Computed values

bare Mo(110), surface Mo atom (bonded to 10 Mo, and to O of the adsorbate; 0.1 Å above the adsorbate-free surface's top heavy atom; one of 2 alike) beside reacted AlMe2(OiPr) (split into C4H10AlO (on Mo) and CH3 (on Mo)), coverage 0.89 per nm² by PBEsol ΔSCF on r2SCAN+rVV10 geometries (remark: its lab check passed, but had no case like this; other products may be lower) -> Mo 3d5/2 BE (vs. EF, one-point calibration to experiment) 227.82 eV, Mo 3d5/2 core-level shift with respect to the substrate line -0.08 eV
α-cristobalite SiO2(101) with 4.9 Q³ silanols/nm², Mo atom (in C2H5Cl3Mo; bonded to C and 3 Cl, and to O of the surface) of the adsorbed product of the step O-MoCl4* + BEt3 → O-MoEtCl3* + BEt2Cl (earlier: MoCl5 binds at O-H and loses Cl as HCl), coverage 0.61 × 10¹⁴ cm⁻² by PBEsol ΔSCF on r2SCAN+rVV10 geometries (remark: its lab check passed, but had no case like this; its calibration, in a metal, may not carry over; the product may have lower forms; about the mean of a spin-split line; functionals disagree widely; less sure for a transition metal in a compound) -> Mo 3d5/2 BE (vs. E_vac of the adsorbate-free surface, one-point calibration to experiment) 237.22 eV
bare W(110) surface, Mo atom (in C8H22MoN4; bonded to H and 4 N, and to 2 W of the surface) of reacted Mo(NMe2)4 (split into C8H22MoN4 (on W) and 2 × H (on W)), coverage 0.88 × 10¹⁴ cm⁻² by RPBE ΔSCF on r2SCAN+rVV10 geometries (remark: its lab check passed, but had no case like this; its calibration, in a metal, may not carry over; other products may be lower; less sure for a transition metal in a compound) -> Mo 3d5/2 BE (vs. EF, one-point calibration to experiment) 228.05 eV
bare Ru(0001) surface, Mo atom (bonded to 6 F, and to Ru of the surface) of intact adsorbed MoF6, coverage 0.99 × 10¹⁴ cm⁻² by r2SCAN ΔSCF on r2SCAN+rVV10 geometries (remark: its lab check passed, but had no case like this; its calibration, in a metal, may not carry over; at best metastable, as a reacted form is lower; less sure for a transition metal in a compound) -> Mo 3d5/2 BE (vs. EF, one-point calibration to experiment) 230.41 eV
Mo(110)/a-SiO2/Mo(110) (+1.8 O/nm²), Mo atom (bonded to 1 O at 1.95 Å and 10 Mo at 2.62 to 3.25 Å; in the electrode's outer plane) in a stack by PBEsol ΔSCF on r2SCAN geometries (remark: atoms' shifts narrowly missed their lab check; one small model of the interface; the stack has a lower, rebuilt form) -> Mo 3d5/2 BE (vs. EF, calibrated to one measured line) 228.32 eV, EB(Mo 3d) − mean EB(Mo 3d, electrode interior) 0.19 eV, Mo 3d XPS shift (initial-state part, referenced to the average peak position inside the electrode) 0.30 eV, final-state component of the Mo 3d CLS (vs. mean line in the electrode interior) -0.11 eV
amorphous Al2O3 between Mo(110) electrodes with 6.2 more O per nm², Mo atom (bonded to 11 Mo at 2.52 to 3.18 Å; bonded to the added Mo; in the electrode's outer plane) at Mo on Al's site (1.9 Å into the amorphous Al2O3 from the electrode's outer plane) in a stack by LAK ΔSCF on r2SCAN geometries (remark: atoms' shifts narrowly missed their lab check; one small model of the interface; the stack has a lower, rebuilt form; includes a wider rearrangement of the stack) -> Mo 3d5/2 BE (vs. EF, calibrated to one measured line) 227.79 eV, EB(Mo 3d) − mean EB(Mo 3d, defect-free electrode interior) -0.33 eV